Simulation summary

Cr<sub>2</sub>GeC MAX phase, (10-11) surface plane, top layer Ge, then Cr and C
functional: DFT-r2SCAN
work function: 4.36 eV

Bi<sub>2</sub>Ir in No. 14, (010) surface plane, top layer Bi, then Ir
functional: r2SCAN+rVV10
work function: 4.40 eV

Nb<sub>6</sub>SbTe in No. 200, (110) surface plane, top layer half a plane of SbTe, then 2 Nb
functional: DFT-r2SCAN
work function: 3.95 eV

Ga₁₂PtTb₄ in No. 229, (1 1 0) face, 2 Ga termination above Tb₂Ga₂
functional: DFT-r2SCAN
work function: 4.00 eV

Bi<sub>2</sub>AgY in No. 129, (001) surface plane, top layer half a plane of Bi, then Y
functional: r2SCAN+rVV10
work function: 4.45 eV

NbHfC<sub>2</sub> in No. 166, (10-14) surface plane, top layer NbHfC2, then NbHfC2
functional: DFT-r2SCAN
work function: 3.57 eV

ZrAlSbO<sub>6</sub> in No. 102, (111) surface plane, top layer AlO<sub>2</sub>, then O and Zr
functional: DFT-r2SCAN
work function: 7.51 eV

CrB-type SrGe in Cmcm, (001) surface, ending in SrGe over SrGe
functional: DFT-r2SCAN
work function: 2.79 eV

Sc<sub>5</sub>SiS<sub>5</sub> in No. 12, (001) surface plane, top layer ScS, then Sc
functional: DFT-r2SCAN
work function: 2.67 eV

Ru<sub>3</sub>YSi<sub>2</sub> in No. 191, (10-10) surface plane, top layer YRu, then Si
functional: DFT-r2SCAN
work function: 3.63 eV

Ba<sub>2</sub>F<sub>5</sub> in No. 72, (011) surface plane, top layer half a plane of F, then Ba
functional: DFT-r2SCAN
work function: 6.47 eV

GaHf<sub>2</sub>C in No. 166, (10-14) surface plane, top layer Hf, then GaC
functional: DFT-r2SCAN
work function: 3.74 eV